With r²SCAN+SOC, we obtain for TlInS (space group No. 63) an average DOS within approximately ±0.2 eV of the Fermi level of 0.155 states/eV per atom. Calculations on MgPtCuGa (space group No. 216) with BLYP yield a V/N of 15.7 A^3/atom. With HSE, we obtain for RbKAgAs (space group No. 11) a calculated band gap of 1.68 eV. Calculations on GdCuOSe (space group No. 129) (uniaxial strain ∥ [100]: +0.75%) with AM05+U yield a largest on-site spin moment of 6.864 Bohr magnetons. Calculations on CsInMo2O8 (space group P-3m1) (on the lattice of RbInMo2O8) with DD-RSH-CAM yield a calculated band gap of 8.31 eV. Calculations on MgCN2 (space group No. 166) with DFT-LDA yield a V/N of 10.6 A^3/atom. Calculations on ScSeH (space group P-6m2) with DFT-LDA yield a Debye temperature from elastic wave velocities of 569.8 K. With HSE12s, we obtain for Sc3Zn4Si2 (space group No. 189) an average DOS within approximately ±0.2 eV of the Fermi level of 0.306 states/eV per atom. Calculations on HgSnS2 (space group No. 186) with HSE yield a calculated smallest valence-to-conduction band gap at the same k-point of 1.669 eV. Calculations on Rb2LaBiSe4 (space group No. 10) with PET-MAD-S 1.6 (machine-learned potential) yield an E_form of -1.50 eV/atom. Calculations on CaMgAg4 (space group No. 216) with DFT-LDA yield a V/N of 19.1 A^3/atom. Calculations on SrZrPbO5 (space group No. 2) with GGA-PBEsol (remark: doubtful) yield a mean electronic dielectric constant ε_∞ of 5.276 and a mean long-wavelength refractive index of 2.297. Calculations on BaCa2I4Br2 (space group C2) with PET-MAD-S 1.6 (machine-learned potential) yield a bulk modulus K of 19 GPa. With MEAM (force field), we obtain for isoferroplatinum (FePt3) (uniaxial strain ∥ [110]: -1.5%) (remark: not the ground state) an E_strained − E_unstrained of 2.212 meV atom⁻¹ and a tension-positive uniaxial stress of -3.437 GPa. With GGA-PBEsol, we obtain for CuBi2F8 (space group C2/m) (remark: without LO-TO splitting) a top zone-centre optical mode of 542 1/cm. With r²SCAN, we obtain for FrNa2AsSe4 (space group No. 121) (at the lattice parameters of FrNa2AsS4) a calculated band gap of 1.54 eV.